Simulation summary

1. AgMg$_{3}$Ca$_{2}$ in P6$_{3}$/mmc, (10$\bar{1}$0) slab, t$_{film}$ = 5.3 Å: HSE (remark: doubtful: it includes the strain energy of another functional's geometry) surface energy 0.66 J/m²
2. MoTaCN in P$\bar{3}$m1: DFT-LDA density of states within about 0.4 eV of the Fermi level 0.299 states/eV per atom
3. Br$_{4}$ICl$_{3}$ in Imm2: rev-vdW-DF2 (remark: doubtful) hole mass (harmonic mean over directions) 1.567 m_e
4. InBiSb$_{2}$Se$_{6}$ in Cm: r2SCAN+D3(BJ) formation energy -0.41 eV per atom
5. ZrS2, V substituting for Zr in a sheet, 11.1% V: HISS (remark: doubtful) electron affinity 5.40 eV
6. WC-type ZrSe: PET-OMAD-S (machine-learned potential) bulk modulus 120 GPa
7. In$_{2}$Pt$_{3}$ in P6$_{3}$/mmc, Pt-site Ge, sublattice concentration 1/24: r²SCAN substitution energy 1.37 eV
8. Ta2Mo2C3 in C2/m, (001) surface, 5.2 Å film: GGA-PBEsol work function 4.04 eV
9. GaIn$_{2}$P$_{2}$Sb in Imm2, (010) slab, t$_{film}$ = 12.5 Å: HSE ionization energy 4.95 eV
10. Nb$_{3}$B$_{2}$ in P4/mbm, Nb-site Y (6-fold site), sublattice concentration 1/18: vdW-DF2 (remark: doubtful: it includes the strain energy of another functional's geometry) substitution energy 1.98 eV
11. Ag$_{3}$Rh$_{2}$Mg$_{4}$ in P$\bar{3}$m1, (0001) slab, t$_{film}$ = 8.4 Å: r²SCAN density of states within about 0.2 eV of the Fermi level 0.349 states/eV per atom
12. WO3 in P63/mcm, S substituting for O (next to 1 W), 1 in 18: GGA-PBEsol substitution energy 3.27 eV
13. VIr3 in Pm-3m, Cu substituting for V, 1 in 8: HSEsol density of states within about 0.4 eV of the Fermi level 0.439 states/eV per atom
14. MnLa$_{2}$MgO$_{6}$ in R$\bar{3}$, (11$\bar{2}$0) slab, t$_{film}$ = 8.2 Å: GGA-PBEsol ionization energy 5.42 eV
15. Sb$_{2}$Se$_{2}$Te in R$\bar{3}$m, Sb-site Pd, sublattice concentration 1/14: DD-RSH-CAM (remark: doubtful: the result may have an error that comes from the set-up or the analysis) calculated widest gap near the Fermi level 0.284 eV
16. PdRhSc$_{2}$ in P4/mmm, (110) slab, t$_{film}$ = 4.5 Å: GGA-PBEsol work function 3.62 eV